With HSE06 hybrid DFT, we obtain for the (11-20) surface of Hf2AlN MAX phase (P63/mmc) (7.9 Å film) (remark: doubtful: it includes the strain energy of another functional's geometry) an E_surf of 2.17 J m-2.
Calculations on a niobium-for-lanthanum substitution in anti-ThCr2Si2-type La2BiO2 (x_Nb = 25%) with DFT (PBEsol) yield an electronic density of states near the Fermi level (within about 0.4 eV) of 0.431 states/eV per atom.
Calculations on a sodium-for-zirconium substitution in ZrS (No. 129) (substituted fraction x = 1/16) with HISS yield an electronic density of states near the Fermi level (within about 0.4 eV) of 0.408 states/eV per atom.
With HSEsol, we obtain for Rb2NaMnO4 (No. 11) a calculated VBM–CBM gap of 3.58 eV.
With r2SCAN+SOC, we obtain for ScZnIn2 (No. 63) an electronic density of states near the Fermi level (within about 0.4 eV) of 0.399 states/eV per atom.
Calculations on an arsenic-for-sulfur substitution in ordered PbS0.25Se0.5Te0.25 (No. 123) (substituted fraction x = 1/4) with r2SCAN meta-GGA yield a unit-cell parameter a of 4.407 Å, a c of 12.39 Å, an average of the 6 shortest interatomic distances from the doping site of 3.003 Å and a change in cell volume per atom of -0.542 %.
With rVV10, we obtain for a neutral nitrogen interstitial defect in MgRh4Ge6 (No. 121) (supercell size: 33 atoms, reference: pure elements) (remark: doubtful: it includes the strain energy of another functional's geometry) a defect formation enthalpy ΔHf of 1.77 eV.
With DFT (PBEsol), we obtain for CaPd2In7 (No. 139) an electronic density of states near the Fermi level (within about 0.4 eV) of 0.369 states/eV per atom.